Computed values

Crystal, System, Method, Formation energy [eV/atom]
HfSnPt₂S₈, sheet, SevenNet-l3i5+D3(BJ) (machine-learned potential), -0.64